At the r2SCAN+rVV10 level, the band of the O-H stretch of weakly hydrogen-bonded OH bonded to Si (one mode per cell) at the reacting site after the step O-HfCl3* + H2S → O-HfCl2(SH)* + HCl (earlier: HfCl4 binds at O-H and loses Cl as HCl) on hydroxylated α-cristobalite SiO<sub>2</sub>(101) (single silanols, 4.9 OH/nm²) (supercell cross-section 1.6 nm²) (remark: the product may have lower forms) shows a mean internuclear distance r of the bonds taking part in the stretch of 0.980 Å, a Cartesian interatomic force constant along the bond of 40.0 eV/Å² and a H···S hydrogen bond distance of 2.23 Å.